{"formula": "Pbam Ca2SnO4(010) on Fm-3m CeO2(111)", "xc": "r2SCAN+rVV10", "work of separation [J/m²]": 1.52, "shortest distance across [Å]": 2.07, "interface dipole [eV]": 0.853}
{"formula": "cubic GaAs(110)/orthorhombic ScAlN₂(010) [wurtzite (10-10)] junction, lattice match 2", "xc": "r2SCAN+rVV10", "work of separation [J/m²]": 1.32, "shortest distance across [Å]": 1.94, "interface dipole [eV]": 2.77}
{"formula": "Mn5Si3-type Y₅Si₃(0001)/trigonal La₂O₂S(0001) junction", "xc": "r2SCAN+rVV10", "remark": "this method failed a lab check: work of separation", "work of separation [J/m²]": 1.32}
{"formula": "P63mc CdSe(10-10) on F-43m CdTe(110)", "xc": "r2SCAN+rVV10", "work of separation [J/m²]": 0.259, "shortest distance across [Å]": 2.79, "interface dipole [eV]": 0.321}
{"formula": "hexagonal Ti(10-10)/rhombohedral AgScO₂(01-12) junction", "xc": "r2SCAN+rVV10", "remark": "this method failed a lab check: work of separation", "work of separation [J/m²]": 3.35}
{"formula": "B1 NdSb(100)/tetragonal SnO₂(100) junction", "xc": "r2SCAN+rVV10", "remark": "this method failed a lab check: work of separation", "work of separation [J/m²]": 0.967}
{"formula": "cubic Ca(111)/rhombohedral Ti₂O₃(0001) junction", "xc": "r2SCAN+rVV10", "work of separation [J/m²]": 2.28, "shortest distance across [Å]": 2.20, "contact potential [eV]": -0.736}
{"formula": "rhombohedral Ba₃As₂O₈(0001)/foordite SnNb₂O₆(100) junction", "xc": "r2SCAN+rVV10", "work of separation [J/m²]": 0.595, "shortest distance across [Å]": 2.15, "interface dipole [eV]": -1.38}
{"formula": "P63/mmc BN(0001) on F-43m SiGe(110), fit 2", "xc": "r2SCAN+rVV10", "work of separation [J/m²]": 0.268, "shortest distance across [Å]": 3.44, "interface dipole [eV]": -0.336}
{"formula": "I4/mcm CuAl2(211) on F-43m AlSb(100), fit 2", "xc": "r2SCAN+rVV10", "remark": "this method failed a lab check: work of separation", "work of separation [J/m²]": 1.23}
{"formula": "cubic YPt₃(111)/NaCl-type LiI(100) junction", "xc": "r2SCAN+rVV10", "remark": "this method failed a lab check: work of separation", "work of separation [J/m²]": 0.811}
{"formula": "Fddd TiSi2(111) on Pnma MoO3(100)", "xc": "r2SCAN+rVV10", "remark": "this method failed a lab check: work of separation", "work of separation [J/m²]": 1.15}
{"formula": "cubic RuAl(100)/cubic GaN(100) junction", "xc": "r2SCAN+rVV10", "remark": "this method failed a lab check: work of separation", "work of separation [J/m²]": 5.16}
{"formula": "cubic KMgF₃(100)/cubic Ge(100) junction", "xc": "r2SCAN+rVV10", "work of separation [J/m²]": 0.512, "shortest distance across [Å]": 2.54, "interface dipole [eV]": -0.898}
{"formula": "P63/mmc Co(10-10) on Pnma PtSi(101)", "xc": "r2SCAN+rVV10", "work of separation [J/m²]": 3.86, "shortest distance across [Å]": 2.20, "contact potential [eV]": -0.300}
{"formula": "P3121 GeO2(10-10) on I-42d CuBS2(103)", "xc": "r2SCAN+rVV10", "work of separation [J/m²]": 1.09, "shortest distance across [Å]": 1.33, "interface dipole [eV]": 1.23}
{"formula": "hexagonal Sr(10-11)/orthorhombic ZrPtGe(001) junction", "xc": "r2SCAN+rVV10", "work of separation [J/m²]": 2.14, "shortest distance across [Å]": 2.81, "contact potential [eV]": -2.16}
{"formula": "face-centered cubic Pd(111)/tetragonal Pt₂Si(101) junction, lattice match 4", "xc": "r2SCAN+rVV10", "work of separation [J/m²]": 3.00, "shortest distance across [Å]": 2.47, "contact potential [eV]": 0.350}
{"formula": "orthorhombic CaTiO₃(100)/tetragonal CuGaS₂(110) junction", "xc": "r2SCAN+rVV10", "work of separation [J/m²]": 1.05, "shortest distance across [Å]": 1.90, "interface dipole [eV]": -1.35}
{"formula": "F-43m ZnSe(110) on P-3m1 BaMg2Bi2(10-11)", "xc": "r2SCAN+rVV10", "work of separation [J/m²]": 0.468, "shortest distance across [Å]": 2.60, "interface dipole [eV]": 1.01}
{"formula": "cubic LaPt₂(100)/cubic CdS(100) junction", "xc": "r2SCAN+rVV10", "remark": "this method failed a lab check: work of separation", "work of separation [J/m²]": 1.92}
{"formula": "α-CaF₂(110)/cubic pyrochlore Ca₂Nb₂O₇(110) junction", "xc": "r2SCAN+rVV10", "work of separation [J/m²]": 0.990, "shortest distance across [Å]": 2.11, "interface dipole [eV]": -0.907}
{"formula": "hexagonal Sr(10-10)/monoclinic Pd₅B₂(201) junction, lattice match 3", "xc": "r2SCAN+rVV10", "work of separation [J/m²]": 2.45, "shortest distance across [Å]": 2.81, "contact potential [eV]": -2.02}
{"formula": "R-3m Sb(0001) on F-43m ZnS(110)", "xc": "r2SCAN+rVV10", "remark": "this method failed a lab check: work of separation", "work of separation [J/m²]": 0.315}